Calculated properties

With MACE-MPA-0 (machine-learned potential), we obtain for In4AlN4As in I-4m2, no. 119 (remark: without LO-TO splitting) a top optical phonon of 585 cm-1.
Calculations on LiAs3O8 in C2/m, no. 12 with DFT (PBEsol) yield an energy of formation of -1.31 eV/atom.
With HSE06 hybrid DFT, we obtain for Sn3PbTe4 in Pm-3m, no. 221 (at 1.5 GPa) (remark: doubtful: the gap is so narrow that the bands may be crossed or inverted) a calculated band gap of 0.03 eV.
Calculations on L12 ZrIr3 in Pm-3m with SevenNet-l3i5 (machine-learned potential) yield a longitudinal speed of sound in a polycrystal of 4.846 km/s, a transverse speed of sound in a polycrystal of 2.431 km/s and an elastic Debye temperature of 323.3 K.
With DFT (PBEsol), we obtain for TiPt2Al in P4/mmm, no. 123 an energy of formation of -0.98 eV/atom.
Calculations on PdPt6Sn4 in P3m1, no. 156 with AM05 yield a density of states within about 0.4 eV of the Fermi level of 0.411 states/eV per atom.
With r2SCAN-L, we obtain for ordered GeSe0.25Te0.75 in Cm, no. 8 a hole mass (harmonic mean over directions) of 0.153 m_e.
With HSE06 hybrid DFT, we obtain for ordered Ge0.75Si0.25C in P-6m2, no. 187 a calculated band gap of 2.26 eV.